## Mo$_2$S$_2$SeTe [P3m1, #156], under uniaxial strain of -1% in the [0001] direction
PBE+D3(BJ) results
lowest zone-center optical phonon frequency (negative if imaginary): 35.93 1/cm